First-principles data

Crystal  System  Functional  Remark  Result
SiOCH model surface of methylated a-SiO₂ (2.8 Si-CH₃/nm², 1.4 OH/nm²)  reaction C2F3O2* + H2 → CF3COOH + H* at a full inhibitor layer of CF3COOH (bound by CF3COOH + OH* → C2O2F3* + H2O; 0.7 per nm²), A = 1.45 nm² per cell  rev-vdW-DF2//r2SCAN+rVV10  r2SCAN+rVV10 missed its lab check on layers' densities and losses; one patch of a glass that a learned potential made; the slab may have a lower form  reaction barrier from the adsorbed state 1.77 eV; saddle-point energy relative to the isolated reactants 1.67 eV; reaction energy from the separated reactants to the adsorbed products 0.65 eV; reaction energy between isolated reactants and isolated products 0.95 eV; reaction energy for desorption of the gaseous product 0.30 eV
Cl-capped silicon (100)-(2×1) surface, one Cl on each atom of the dimers  reaction Ru(dmbd)(CO)3 → Ru(dmbd)(CO)2* + CO (Ru(dmbd)(CO)3 = tricarbonyl(2,3-dimethylbutadiene)ruthenium), A = 1.18 nm² per cell  optB88-vdW//r2SCAN+rVV10  r2SCAN+rVV10 missed its lab check on barriers; the saddle may be that of another motion  reaction barrier from the adsorbed state 1.72 eV; saddle-point energy relative to the isolated reactants 1.03 eV